1. clean Ti(0001) surface, C atom (in C5HF4O2; bonded to 2 C and O, and to Ti of the surface) of reacted hexafluoroacetylacetone (enol) (split into C5HF4O2 (on Ti), 2 × F (on Ti) and H (on Ti)), adsorbed at an areal density of 0.84/nm²: r2SCAN+rVV10 (remark: other products may be lower) shortest bond length C-C 1.34 Å, longest bond length C-C 1.48 Å, bond length C-O 1.39 Å, bond length C-Ti (to the surface) 2.42 Å, height above the adsorbate-free surface's top heavy atom 2.3 Å
2. hydroxylated α-cristobalite SiO₂(101) (single silanols, 4.9 OH/nm²), C atom (in C8H21N2Sn; bonded to 3 C and Sn) of the adsorbed product of the step O-H* + Sn(tBu)(NMe2)3 → O-Sn(tBu)(NMe2)2* + HNMe2, adsorbed at an areal density of 0.61/nm²: r2SCAN+rVV10 (remark: the product may have lower forms) shortest bond length C-C 1.52 Å, longest bond length C-C 1.53 Å, bond length C-Sn 2.20 Å, height above the adsorbate-free surface's top heavy atom 2.2 Å
3. clean Co(0001) surface, C atom (bonded to 4 C) of intact adsorbed tBuCOOH, adsorbed at an areal density of 1.19/nm²: r2SCAN+rVV10 shortest bond length C-C 1.50 Å, longest bond length C-C 1.54 Å, height above the adsorbate-free surface's top heavy atom 4.0 Å
4. Si(100)-(2×1) with one OH and one H coadsorbed on each dimer in a non-alternating arrangement along the row, C atom (in a molecule with no bond to the surface; bonded to 3 C) of intact adsorbed benzaldehyde, adsorbed at an areal density of 0.85/nm²: r2SCAN+rVV10 (remark: the surface is metastable, as it has a lower form; at best metastable, as a reacted form is lower) shortest bond length C-C 1.40 Å, longest bond length C-C 1.45 Å, height above the adsorbate-free surface's top heavy atom 2.0 Å
5. bare GaN(101̄0) surface, C atom (bonded to 3 C) of intact adsorbed Pt(MeCp)Me3, adsorbed at an areal density of 1.01/nm²: r2SCAN+rVV10 (remark: partly dissociated, with a bond stretched by over 18%; at best metastable, as a reacted form is lower) shortest bond length C-C 1.40 Å, longest bond length C-C 1.49 Å, height above the adsorbate-free surface's top heavy atom 3.0 Å